First-principles data

Compound, Symmetry, System, Functional, Remark, Result
beta-Ga2O3, -, "Li at the Ga position paired with In at the Ga position, charge -1, spin 1/2, on the Ga site with 4 O at a mean 1.84 Å and the Ga site with 6 O at a mean 2.00 Å, about C1 symmetry, nucleus: In with 6 O at 2.06 to 2.21 Å, part of the defect, 2.17 Å from the atom with the most spin", HSE06 hybrid DFT, -, ¹¹⁵In nuclear quadrupole coupling constant 166 MHz; asymmetry parameter η 0.07; ∫(ρ↑ − ρ↓) dV over the atom's Voronoi cell -0.004 electrons; s contribution to the site's PAW-sphere spin magnetisation -0.004 electrons; p contribution to the site's PAW-sphere spin magnetisation -0.006 electrons; d-projected spin magnetization within the atom's PAW sphere 0.001 electrons
bixbyite In2O3, -, "vanadium at the In position, charge 0, spin 1, on the In site with 6 O at a mean 2.19 Å, about C2 symmetry, nucleus: In with 6 O at 2.18 to 2.22 Å, 3.8 Å from the atom with the most spin, mean of 2 alike", DD-PBE0 on HSE06 geometries, -, ¹¹⁵In nuclear quadrupole coupling constant 149 MHz; ∫(ρ↑ − ρ↓) dV over the atom's Voronoi cell 0.001 electrons
wurtzite GaN, P63mc, "Fe on Ga's site next to In on Ga's site, charge 0, spin 5/2, about Cs symmetry, nucleus: In with 4 N at 2.10 to 2.11 Å, part of the defect, 3.21 Å from the atom with the most spin", DD-PBE0 on HSE06 geometries, -, ¹¹⁵In nuclear quadrupole coupling constant 26.7 MHz; ∫(ρ↑ − ρ↓) dV over the atom's Voronoi cell 0.009 electrons
InGaZnO4, No. 10, "vacant In site paired with N at the O position, Ga and Zn ordered in rows, charge -1, spin 1/2, on the In site with 6 O at a mean 2.19 Å and the O site with 1 Ga and 3 In at a mean 2.15 Å, about C1 symmetry, nucleus: In with 6 O at 2.08 to 2.31 Å, 3.11 Å from the atom with the most spin", r2SCAN on HSE06 geometries, this charge is never the stable one, ¹¹⁵In nuclear quadrupole coupling constant 170 MHz; ∫(ρ↑ − ρ↓) dV over the atom's Voronoi cell 0.003 electrons